DFT results

Within HSE06 hybrid DFT, titanium incorporated on the zirconium sublattice in Zr$_{2}$Ta$_{2}$WC$_{5}$ (No. 12) (1 in 6) is found to have a ΔE$_{sub}$ of 0.14 eV.
Within MS1, Ge substituting for P (next to 4 N) in P4N6O (Pnnm) (1 in 16) (remark: doubtful: it includes the strain energy of another functional's geometry) is found to have a ΔE$_{sub}$ of 3.47 eV.
Mercury incorporated on the zinc sublattice in Sr$_{4}$Zn$_{2}$AlSi$_{5}$ (No. 187) (1 in 6) was studied in PET-MAD-S 1.6 (machine-learned potential) (remark: doubtful: the cells may differ in a second way, such as a distortion that only some of them made, so their differences needn't come from the stated change), where its ΔE$_{sub}$ equals 0.23 eV.
Niobium incorporated on the zirconium sublattice in Zr$_{3}$O (No. 182) (1 in 18) was studied in MACE-MPA-0 (machine-learned potential), where its ΔE$_{sub}$ equals 0.97 eV.
Gallium incorporated on the silicon sublattice in Cu$_{4}$NiSi$_{2}$S$_{7}$ (No. 1) (1 in 4) was studied in PET-OMat-S (machine-learned potential), where its ΔE$_{sub}$ equals -0.06 eV.
Within HSE06 hybrid DFT, mercury incorporated on the silver sublattice in Au$_{6}$Ag$_{2}$Zn$_{3}$ (No. 12) (1 in 6) is found to have a ΔE$_{sub}$ of 0.26 eV.
Chlorine incorporated on the selenium sublattice in RbFeSe$_{2}$ (No. 15) (1 in 16) was studied in PET-OMat-S (machine-learned potential), where its ΔE$_{sub}$ equals -1.00 eV.
Within AM05, tin incorporated on the vanadium sublattice in Sc$_{3}$VO$_{7}$ (No. 20) (1 in 4) (remark: doubtful: it includes the strain energy of another functional's geometry) is found to have a ΔE$_{sub}$ of 4.21 eV.
Sulfur incorporated on the selenium sublattice (site 4 of 6) in MgCd$_{3}$Zn$_{2}$Se$_{6}$ (No. 8) (1 in 18) was studied in DFT-LDA (remark: doubtful: it includes the strain energy of another functional's geometry), where its ΔE$_{sub}$ equals -0.44 eV.
Within r2SCAN meta-GGA, rhodium incorporated on the sulfur sublattice in InS (No. 58) (1 in 16) is found to have a ΔE$_{sub}$ of 3.02 eV.
Bismuth incorporated on the silicon sublattice in HP-clinoenstatite MgSiO$_{3}$ (1 in 8) was studied in LAK (remark: doubtful: it includes the strain energy of another functional's geometry), where its ΔE$_{sub}$ equals 7.99 eV.
Selenium incorporated on the silicon sublattice in Si$_{2}$CN$_{4}$ (No. 7) (1 in 8) was studied in WC (remark: doubtful: it includes the strain energy of another functional's geometry), where its ΔE$_{sub}$ equals 6.42 eV.
Within DFT (PBEsol), fluorine incorporated on the sulfur sublattice in AgHS (No. 12) (1 in 16) is found to have a ΔE$_{sub}$ of -0.78 eV.
Within DFT (PBEsol), cobalt incorporated on the germanium sublattice in chalcopyrite MgGeAs$_{2}$ (1 in 10) (remark: doubtful) is found to have a ΔE$_{sub}$ of 1.47 eV.
Within HSE06 hybrid DFT, In substituting for Sn in K2SnHfSe4 (P2/m) (1 in 4) (remark: doubtful: it includes the strain energy of another functional's geometry) is found to have a ΔE$_{sub}$ of 0.15 eV.
Zinc incorporated on the gallium sublattice (next to 2 As and 2 Bi) in Ga$_{4}$As$_{3}$Bi (No. 5) (1 in 24) was studied in r2SCAN meta-GGA, where its ΔE$_{sub}$ equals 0.30 eV.